CuCd3O4 [P-4m2] by r2SCAN+U => largest site-resolved magnetic moment 0.63 Bohr magnetons, magnetisation μ0M 0.00 T, energy gain of the FM state over the most stable alternative spin configuration -12 meV per magnetic atom
CoMn₂S₃ [#36] by r2SCAN+rVV10 => largest site-resolved magnetic moment 4.08 Bohr magnetons, magnetisation μ0M 0.00 T, energy gain of the FM state over the most stable alternative spin configuration -212 meV per magnetic atom